- IrAl [Pm-3m], Rh migration by the vacancy mechanism, on Ir's site, paired with a vacancy of Ir: r2SCAN Bader atomic charge of rhodium in the transition-state configuration -1.93 e, local magnetic moment on Rh in the transition state 0 μ_B, transition-state relaxation volume 1.9 Å3, minimum Rh-Al distance at the transition state 2.32 Å, minimum Rh-Ir distance at the transition state 2.91 Å
- clean Rh(111), surface Rh atom (bonded to 9 Rh, and to N and Al of the adsorbate; 0.2 Å above the adsorbate-free surface's top heavy atom; one of 3 alike) beside intact adsorbed Al(NMe2)3, surface concentration Γ = 1.01 nm⁻²: r²SCAN on r²SCAN+rVV10 geometries ground-state q_Bader(Rh) -0.11 e, net Bader charge of the core-ionized rhodium atom, core-hole charge included -0.18 e
- Rh atom inserted into amorphous Si4O5N2, net charge +2, mean of per-cell minimum-energy sites: r2SCAN (remark: a learned potential made the glass) Bader charge on the Rh atom 0.68 e, net spin moment 1 μ_B